{"compound": "Pb4SnS3Se2", "space_group": "Imm2", "system": "-2% equibiaxial strain in (100)", "method": "HSE", "calculated lowest direct bandgap [eV]": 0.436, "E_strain [meV per atom]": 7.415, "half-trace of the in-plane stress tensor (compression negative) [GPa]": -2.237}
{"compound": "TaVMoRu", "space_group": "P4mm", "method": "HSE", "DOS near EF (about ±0.2 eV) [states/eV per atom]": 0.245, "mean carrier speed at the Fermi energy [10⁵ m/s]": 4.680, "isotropic shear modulus μ (Hill approximation) [GPa]": 127.7, "isotropic Young's modulus in the Voigt–Reuss–Hill (VRH) scheme [GPa]": 330.0, "elastic modulus C11 [GPa]": 507.8, "elastic modulus C12 [GPa]": 137.6}